compound	symmetry	system	theory	remark	result
tetragonal CaYH4	No. 123	(1 0 0)-oriented surface	DFT (r2SCAN)	-	work function φ 2.36 eV
orthorhombic CdMnGeO4	No. 62	(1 0 0)-oriented surface	r2SCAN+U+rVV10	-	ionisation energy 4.50 eV
monoclinic ZrP2S6	No. 12	-	r2SCAN+rVV10	-	net spin moment 0.00 μB per atom
hexagonal Ba2CeTi3H3O6	No. 194	-	DFT (r2SCAN)	-	volumetric mass density 5.68 g/cc; energy relative to the most stable decomposition products 51 meV per atom; E_coh 5.53 eV atom⁻¹; density of states at the Fermi level 0.27 per eV per atom
As4Te4	P21/c	-	r2SCAN+rVV10	-	B_0 16 GPa
tetragonal ZnSeBr4	No. 82	-	DFT (r2SCAN)	-	formation enthalpy -0.50 eV atom⁻¹
SrV2O4Se2	P-1	-	r2SCAN+U	the magnetic order is undecided	net spin moment 0.19 μB per atom
trigonal ZrSn2O6	No. 162	-	DFT (r2SCAN)	-	volumetric mass density 6.41 g/cc; energy relative to the most stable decomposition products 99 meV per atom; E_coh 5.64 eV atom⁻¹
Mn3Si	Pm-3m	-	DFT (r2SCAN)	-	FM stabilisation energy against the most favourable competing order -118.8 meV per magnetic atom
orthorhombic Li2HgSnTe4	No. 31	-	HSE06 with spin-orbit coupling	-	HSE06+SOC band gap indirectness (E_dir − E_g) 0.00 eV
rhombohedral SrPtF6	No. 166	-	DFT (r2SCAN)	-	formation enthalpy -2.62 eV atom⁻¹
MnRu4AlB2	R-3m	-	DFT (r2SCAN)	-	computed electronic band gap 0.00 eV
Co3Ni4Pt	P4/mmm	-	DFT (LDA)	-	formation enthalpy 0.00 eV atom⁻¹
rhombohedral Au2HfS3	No. 166	-	r2SCAN+rVV10	-	atomic volume 20.1 A^3/atom
hexagonal FeSb3O6	No. 194	-	r2SCAN+U+rVV10	-	computed electronic band gap 1.01 eV
trigonal Cs3(TeO3)Cl	No. 156	(10-10)-oriented surface	DFT (r2SCAN)	-	surface energy 0.07 J/m^2